First-principles data

At the DFT (r2SCAN) level, Ti3V2Ge3 (space group P63/mcm, #193) shows a volume scaling exponent of the magnetic moment of 3.31 and an inverse volume compressibility of 144 GPa.
At the DFT (r2SCAN) level, Pd2Cu5Zn (space group Pbam) shows a mean atomic volume of 12.6 Å³/atom.
According to DFT (r2SCAN), Mg5AgAu2In2 (space group P4/mbm) has a mean atomic volume of 20.9 Å³/atom.
At the DFT (r2SCAN) level, RbKGa3 (space group I4/mmm, #139) shows a Rb 4p PDOS per atom integrated over occupied states of 6.0, a centre of gravity of the occupied Rb 4p states with respect to the top of the valence band of -12.94 eV, a K 3p PDOS per atom integrated over occupied states of 6.0, a centre of gravity of the occupied K 3p states with respect to the top of the valence band of -16.08 eV, a Ga 4s PDOS per atom integrated over occupied states of 1.2 and a centre of gravity of the occupied Ga 4s states with respect to the top of the valence band of -6.00 eV.
At the DFT (r2SCAN) level, Gd2Re2Si2B (space group C2/m) shows a plasma frequency of 3.15 eV, a √⟨v_F²⟩ of 3.67 ×10⁵ m/s, a resistivity–mean free path product (ρλ) of 19.8 ×10⁻¹⁶ Ω m², a minimum unscreened plasma frequency of 2.56 eV, a maximum plasma frequency of 3.88 eV and an electrical resistivity times electron mean free path (ρ·λ) for transport along the best axis of 13.1 ×10⁻¹⁶ Ω m².
According to DFT (r2SCAN), MgCd3O4 (space group P-43m, #215) has an average Bader volume of Mg of 5.2 Å³, an average Bader volume of Cd of 17.4 Å³ and an average Bader volume of O of 15.8 Å³.
At the DFT (r2SCAN) level, Sr2Pd3O8 (space group R-3m, #166) shows a principal EFG component Vzz at the Sr site of -12.0 ×10²¹ V/m², a Sr-site field-gradient asymmetry parameter of 0.00, a magnitude of the Sr quadrupole coupling constant of 88.8 MHz and a highest Sr NQR frequency of 14.8 MHz.
According to r2SCAN shifted to the HSE06 gap, NbP2S8 (space group P-4n2) has a static index of refraction (electronic only) of 2.35, an ε∞ of 5.51, a refractive index at 589 nm of 2.50, a Δn(λ → ∞) of 0.178, a 589 nm birefringence of 0.255 and an absorption threshold for vertical transitions at α = 1 μm⁻¹ of 2.64 eV.
At the r2SCAN+U level, BiMnO3 (space group Cc) shows a manganese site moment of 3.47 μ_B. Experiment gives BiMnO3 (monoclinic perovskite, C2) an ordered moment of 3.2 μB (for Mn, 20 K, neutron powder diffraction).
According to DFT (r2SCAN), Ca4P6O19 (space group P-1, #2) has a valence-band separation Ev1 − Ev2 of 0.01 eV.
According to DFT (r2SCAN), PrNi2Si2 (space group I4/mmm, #139) has a plasma frequency of 4.83 eV, a √⟨v_F²⟩ of 4.83 ×10⁵ m/s, a resistivity–mean free path product (ρλ) of 11.2 ×10⁻¹⁶ Ω m², a minimum unscreened plasma frequency of 4.45 eV, a maximum plasma frequency of 5.51 eV and an electrical resistivity times electron mean free path (ρ·λ) for transport along the best axis of 9.79 ×10⁻¹⁶ Ω m².
At the DFT (r2SCAN) level, Ce2NiB10 (space group Pbam) shows a cerium site moment of 0.59 μ_B and a nickel site moment of 0.04 μ_B.
According to r2SCAN+rVV10, C20H18B2N2O12 (space group P-1) has a formation energy per atom of -0.59 eV/atom.
According to DFT (r2SCAN), Ba3Au3Ga2 (space group Cmcm, #63) has a formation energy per atom of -0.67 eV/atom.
At the DFT (r2SCAN) level, TiPd3In (space group C2/m, #12) shows an In 5p PDOS per atom integrated over occupied states of 2.2 and an occupied In 5p band center relative to the Fermi level of -3.43 eV.
At the r2SCAN+rVV10 level, RbNbH2Cl8 (space group P-1) shows a Rb 4p PDOS per atom integrated over occupied states of 6.0, a centre of gravity of the occupied Rb 4p states with respect to the top of the valence band of -8.58 eV, a Nb 4d PDOS per atom integrated over occupied states of 3.4, a H 1s PDOS per atom integrated over occupied states of 0.4, a centre of gravity of the occupied H 1s states with respect to the top of the valence band of -4.90 eV and a Cl 3p PDOS per atom integrated over occupied states of 5.4.
At the DFT (r2SCAN) level, NiInNbS3 (space group Cmcm, #63) shows a 44 component of the elastic stiffness tensor in Voigt notation of 9.0 GPa, a 55 component of the elastic stiffness tensor in Voigt notation of 42.1 GPa and a 66 component of the elastic stiffness tensor in Voigt notation of 27.0 GPa.
According to DFT (r2SCAN), TbRu2P2 (space group I4/mmm, #139) has a CIELAB lightness L* of 73, a colour parameter a* of 1, a color parameter b* of 5 and a CIELAB chroma C* of 5.
According to r2SCAN+U, MgV2(PO4)2 (space group C2/c) has a magnetic moment per atom of 0.00 μB per atom.
At the DFT (r2SCAN) level, Rb2Cr2NpS6 (space group C2/m, #12) shows a Cr–S nearest-neighbor distance of 2.45 Å, a Np–S nearest-neighbor distance of 2.68 Å and a Rb–S nearest-neighbor distance of 3.25 Å.
According to DFT (r2SCAN), V4Cr2Ga (space group R-3m) has a plasma frequency of 1.98 eV, a √⟨v_F²⟩ of 1.19 ×10⁵ m/s, a resistivity–mean free path product (ρλ) of 17.0 ×10⁻¹⁶ Ω m², a minimum unscreened plasma frequency of 1.75 eV, a maximum plasma frequency of 2.36 eV and an electrical resistivity times electron mean free path (ρ·λ) for transport along the best axis of 12.5 ×10⁻¹⁶ Ω m².
At the r2SCAN with spin–orbit coupling level, Al2SnSe4 (space group I4/m) shows a valence-band spin splitting of 0.00 meV, a coefficient α of the SOC-induced valence-band spin splitting of 0.00 eV Å, a conduction-band spin splitting of 0.00 meV and a CB spin-splitting coefficient α of 0.00 eV Å.
According to r2SCAN+rVV10, C8H9BrOS (space group P-1, #2) has a magnitude of the S quadrupole coupling constant of 44.9 MHz, a highest S NQR frequency of 24.1 MHz, a principal EFG component Vzz at the Br site of 69.7 ×10²¹ V/m², a Br-site field-gradient asymmetry parameter of 0.05, a magnitude of the Br quadrupole coupling constant of 520 MHz and a highest Br NQR frequency of 260 MHz.
According to DFT (r2SCAN), Sc6Zr2Ag (space group P-62m, #189) has a Sc–Ag nearest-neighbor distance of 2.88 Å and a Sc–Zr nearest-neighbor distance of 3.12 Å.